[r²SCAN+rVV10] In₅AuTe₈ (C2, #5): rms displacement u_rms of Au along [100] at T = 298 K = 0.204 Å, RMS atomic displacement (Au, b axis, 298 K) = 0.177 Å, 298 K rms displacement ⟨u_c²⟩^(1/2) of gold atoms = 0.189 Å, rms displacement u_rms of In along [100] at T = 298 K = 0.136 Å, RMS atomic displacement (In, b axis, 298 K) = 0.134 Å, 298 K rms displacement ⟨u_c²⟩^(1/2) of indium atoms = 0.135 Å
[r²SCAN+rVV10] VO₅P (P4/n, #85): 298 K rms displacement ⟨u_c²⟩^(1/2) of vanadium atoms = 0.085 Å, root-mean-square displacement of vanadium perpendicular to the c axis at 298 K = 0.066 Å, 298 K rms displacement ⟨u_c²⟩^(1/2) of phosphorus atoms = 0.093 Å, root-mean-square displacement of phosphorus perpendicular to the c axis at 298 K = 0.061 Å, 298 K rms displacement ⟨u_c²⟩^(1/2) of oxygen atoms = 0.108 Å, root-mean-square displacement of oxygen perpendicular to the c axis at 298 K = 0.088 Å
[r²SCAN] AlZnLa₃S₇ (P6₃, #173): 298 K rms displacement ⟨u_c²⟩^(1/2) of lanthanum atoms = 0.101 Å, root-mean-square displacement of lanthanum perpendicular to the c axis at 298 K = 0.088 Å, 298 K rms displacement ⟨u_c²⟩^(1/2) of zinc atoms = 0.149 Å, root-mean-square displacement of zinc perpendicular to the c axis at 298 K = 0.096 Å, 298 K rms displacement ⟨u_c²⟩^(1/2) of aluminum atoms = 0.083 Å, root-mean-square displacement of aluminum perpendicular to the c axis at 298 K = 0.095 Å
[r²SCAN] Ru₂CuSr₆O₁₂ (C2/m, #12): rms displacement u_rms of Sr along [100] at T = 298 K = 0.091 Å, RMS atomic displacement (Sr, b axis, 298 K) = 0.092 Å, 298 K rms displacement ⟨u_c²⟩^(1/2) of strontium atoms = 0.072 Å, rms displacement u_rms of Cu along [100] at T = 298 K = 0.067 Å, RMS atomic displacement (Cu, b axis, 298 K) = 0.070 Å, 298 K rms displacement ⟨u_c²⟩^(1/2) of copper atoms = 0.068 Å
[r²SCAN+U] FeCaBaF₇ (P2/c, #13): rms displacement u_rms of Fe along [100] at T = 298 K = 0.088 Å, RMS atomic displacement (Fe, b axis, 298 K) = 0.090 Å, 298 K rms displacement ⟨u_c²⟩^(1/2) of iron atoms = 0.081 Å, rms displacement u_rms of F along [100] at T = 298 K = 0.126 Å, RMS atomic displacement (F, b axis, 298 K) = 0.130 Å, 298 K rms displacement ⟨u_c²⟩^(1/2) of fluorine atoms = 0.124 Å
[r²SCAN+rVV10] GaLaSe₂ (Cm, #8): rms displacement u_rms of La along [100] at T = 298 K = 0.078 Å, RMS atomic displacement (La, b axis, 298 K) = 0.079 Å, 298 K rms displacement ⟨u_c²⟩^(1/2) of lanthanum atoms = 0.086 Å, rms displacement u_rms of Ga along [100] at T = 298 K = 0.140 Å, RMS atomic displacement (Ga, b axis, 298 K) = 0.106 Å, 298 K rms displacement ⟨u_c²⟩^(1/2) of gallium atoms = 0.093 Å
[r²SCAN+rVV10] AlInS₂ (C2/m, #12): rms displacement u_rms of S along [100] at T = 298 K = 0.110 Å, RMS atomic displacement (S, b axis, 298 K) = 0.107 Å, 298 K rms displacement ⟨u_c²⟩^(1/2) of sulfur atoms = 0.120 Å
[r²SCAN] Lu₆Ge₄O₁₇ (P2/c, #13): rms displacement u_rms of Lu along [100] at T = 298 K = 0.070 Å, RMS atomic displacement (Lu, b axis, 298 K) = 0.071 Å, 298 K rms displacement ⟨u_c²⟩^(1/2) of lutetium atoms = 0.068 Å, rms displacement u_rms of Ge along [100] at T = 298 K = 0.064 Å, RMS atomic displacement (Ge, b axis, 298 K) = 0.064 Å, 298 K rms displacement ⟨u_c²⟩^(1/2) of germanium atoms = 0.069 Å
[r²SCAN+rVV10] Bi₃Sr₇O₂ (I4/mmm, #139): 298 K rms displacement ⟨u_c²⟩^(1/2) of strontium atoms = 0.120 Å, root-mean-square displacement of strontium perpendicular to the c axis at 298 K = 0.109 Å, 298 K rms displacement ⟨u_c²⟩^(1/2) of bismuth atoms = 0.103 Å, root-mean-square displacement of bismuth perpendicular to the c axis at 298 K = 0.104 Å, 298 K rms displacement ⟨u_c²⟩^(1/2) of oxygen atoms = 0.139 Å, root-mean-square displacement of oxygen perpendicular to the c axis at 298 K = 0.091 Å
[r²SCAN+rVV10] ZnLiPSe₄ (I4̄, #82): 298 K rms displacement ⟨u_c²⟩^(1/2) of lithium atoms = 0.189 Å, root-mean-square displacement of lithium perpendicular to the c axis at 298 K = 0.149 Å, 298 K rms displacement ⟨u_c²⟩^(1/2) of zinc atoms = 0.135 Å, root-mean-square displacement of zinc perpendicular to the c axis at 298 K = 0.128 Å, 298 K rms displacement ⟨u_c²⟩^(1/2) of phosphorus atoms = 0.107 Å, root-mean-square displacement of phosphorus perpendicular to the c axis at 298 K = 0.108 Å
[r²SCAN] AlCr₄B₆ MAB phase: rms displacement u_rms of Cr along [100] at T = 298 K = 0.050 Å, RMS atomic displacement (Cr, b axis, 298 K) = 0.051 Å, 298 K rms displacement ⟨u_c²⟩^(1/2) of chromium atoms = 0.049 Å, rms displacement u_rms of Al along [100] at T = 298 K = 0.067 Å, RMS atomic displacement (Al, b axis, 298 K) = 0.052 Å, 298 K rms displacement ⟨u_c²⟩^(1/2) of aluminum atoms = 0.069 Å
[r²SCAN] GaGeO₃ (P3̄1m, #162): 298 K rms displacement ⟨u_c²⟩^(1/2) of gallium atoms = 0.080 Å, root-mean-square displacement of gallium perpendicular to the c axis at 298 K = 0.059 Å, 298 K rms displacement ⟨u_c²⟩^(1/2) of germanium atoms = 0.058 Å, root-mean-square displacement of germanium perpendicular to the c axis at 298 K = 0.062 Å, 298 K rms displacement ⟨u_c²⟩^(1/2) of oxygen atoms = 0.084 Å, root-mean-square displacement of oxygen perpendicular to the c axis at 298 K = 0.069 Å